Simulation summary

| Crystal | Case | Method | Remark | Result |
|---|---|---|---|---|
| mono-Cl-terminated Si(111), one Cl per top-layer Si | etch step (*Si)3SiCl + H2O(g) + H2O(g) → (*Si)3Si(OH) + HCl(g) + H2O(g) (H2O replacing Cl, with a second H2O as the proton's relay), 1.15 nm^2 surface supercell | transition-state theory on HSE06-D3(BJ)//r2SCAN+rVV10 | r2SCAN+rVV10 missed its lab check on barriers | log10 of the surface reaction rate constant in s⁻¹ at 25 °C, from the adsorbed state -6.0; log10 of the surface reaction rate constant in s⁻¹ at 250 °C, from the adsorbed state 0.8; log10 of the surface reaction rate constant in s⁻¹ at 600 °C, from the adsorbed state 4.4 |
| hydroxylated α-quartz SiO2(0001) (9.7 geminal silanols/nm²) | etch step (*O)2SiF2 + H2O(g) + H2O(g) → (*O)SiF2(OH) + *OH + H2O(g) (H2O breaking the Si-O back bond, with a second H2O as the proton's relay), supercell cross-section 1.44 nm² | transition-state theory on HSE06-D3(BJ)//r2SCAN+rVV10 with a CCSD(T) cluster correction | r2SCAN+rVV10 missed its lab check on barriers | log10 k (k in s⁻¹, reaction from the adsorbed state, 25 °C) -17.3; log10 k (k in s⁻¹, reaction from the adsorbed state, 250 °C) -5.8; log10 k (k in s⁻¹, reaction from the adsorbed state, 600 °C) 0.3 |